Simulation summary

## monoclinic GeSi5V3 in C2
r2SCAN results
bulk modulus: 181 GPa

## rhombohedral Bi3H4MnNS6 in R3
PBEsol results
bulk modulus: 28 GPa

## B6P3BiSb2 in P3m1
PBEsol results
bulk modulus: 123 GPa

## hexagonal barium digermanide (BaGe2) in P6/mmm
SOGGA11 results
bulk modulus: 34 GPa

## monoclinic Ag3CoCu4 in P2/m
EAM (force field) results
bulk modulus: 124 GPa

## rhombohedral ordered Hg0.75Zn0.25Se0.5Te0.5 in R3m
PET-OMat-S (machine-learned potential) results
bulk modulus: 38 GPa

## RuAgPtNiAl4 in Pmmm
PET-OMat-S (machine-learned potential) results
bulk modulus: 159 GPa

## cubic CuIrSc2 in Fm-3m
PBEsol results
bulk modulus: 138 GPa

## trigonal CoF6Pt in P-31c
PBEsol results
bulk modulus: 69 GPa

## TiNb4Mo in F-43m
HSE06 results
bulk modulus: 181 GPa

## tetragonal Nb5Ni2 in I4/mmm
MACE-MPA-0 (machine-learned potential) results
bulk modulus: 179 GPa

## trigonal Ag3In2 in P-3m1
r2SCAN results
bulk modulus: 75 GPa

## Al5P2As3 in I-4m2
GFN1-xTB (tight binding) results
bulk modulus: 69 GPa

## tetragonal AuGdMg2 in I4/mmm
HSEsol results
bulk modulus: 67 GPa

## hexagonal Ga3Ge2RuY3 in P-62m
PBEsol results
bulk modulus: 96 GPa

## cubic krypton (Kr) in Fm-3m
LDA results
bulk modulus: 7 GPa
measured: Kr (fcc, Fm-3m): bulk modulus = 3.5 GPa (0 K, adiabatic)